First-principles data

hybrid DFT (HSE06) run on ZnV₂N (R3̄m), lattice parameters set to Ti₂ZnN values finished: density of states within about 0.2 eV of the Fermi level = 0.457 states/eV per atom, mean Fermi velocity = 4.032 10⁵ m/s
hybrid DFT (HSE06) run on HfMnN₂ (P3m1), lattice parameters set to ZnHfN₂ values finished: magnetic moment = 1.2 μB per atom
hybrid DFT (HSE06) run on PtTa₂Ti (Ama2) finished: calculated band gap = 0.0 eV
DFT (r2SCAN) run on Al₂ZnZr (P4/mmm), lattice parameters set to ZrAuAl₂ values finished: lowest optical phonon at the zone centre (negative if imaginary) = 133.9 cm⁻¹
DD-r2SCANH run on SnGa₂Si₃O₁₁ (P1) finished: calculated band gap = 6.6 eV
DD-RSH-CAM run on TeICl (P1) finished: calculated band gap = 1.6 eV
PET-OMat-S (machine-learned potential) run on FeSeS (Pmn2₁), under +0.75% shear between [010] and [001] finished: energy relative to the unstrained cell = 0.341 meV/atom, shear stress = 0.926 GPa
rev-vdW-DF2 run on HfZrTi2P2 (I4mm) finished: calculated band gap = 0.0 eV
MACE-MPA-0 (machine-learned potential) run on InAl3P2Sb2 (C2) finished: elastic Debye temperature = 314.3 K
DFT (r2SCAN) run on Sr₄Sb₂O (I4mm), lattice parameters set to Sr₄Bi₂O values finished: static dielectric constant = 20
DFT (r2SCAN) run on Pb₂BaF₆ (Immm), at p = 2.5 GPa finished: longest distance from Pb to its first shell of neighbours = 2.559 Å, change in volume = -3.192 %
DFT (r2SCAN) run on HgCu₂BrCl₂I (P1) finished: formation energy = -0.6 eV per atom